DFT results

## GaAlNSb (space group Cc)
r2SCAN results
average Sb-site bond length (4 nearest neighbors): 2.635 angstrom